Within r2SCAN, Ag<sub>5</sub>In<sub>2</sub>Sn<sub>2</sub> [P-1] is found to have an Ag 4d partial density of states at the Fermi level per eV per Ag atom of 0.042, an In 5s partial density of states at the Fermi level per eV per In atom of 0.12, an In 5p partial density of states at the Fermi level per eV per In atom of 0.32, a Sn 5s partial density of states at the Fermi level per eV per Sn atom of 0.088 and a Sn 5p partial density of states at the Fermi level per eV per Sn atom of 0.39.

Mn2CuGa4 [I4/mmm] was studied in r2SCAN, where its Mn 3d partial density of states at the Fermi level per eV per Mn atom equals 0.51, its Cu 3d partial density of states at the Fermi level per eV per Cu atom equals 0.067, its Ga 4s partial density of states at the Fermi level per eV per Ga atom equals 0.050 and its Ga 4p partial density of states at the Fermi level per eV per Ga atom equals 0.21.

Within r2SCAN, Ca4Pd2Ag [Cm] is found to have a Ca 3d partial density of states at the Fermi level per eV per Ca atom of 0.30, a Pd 4d partial density of states at the Fermi level per eV per Pd atom of 0.059 and an Ag 4d partial density of states at the Fermi level per eV per Ag atom of 0.017.

TiAuZn [P6<sub>3</sub>/mmc] was studied in r2SCAN, where its Ti 3d partial density of states at the Fermi level per eV per Ti atom equals 1.11, its Au 5d partial density of states at the Fermi level per eV per Au atom equals 0.078 and its Zn 3d partial density of states at the Fermi level per eV per Zn atom equals 0.010.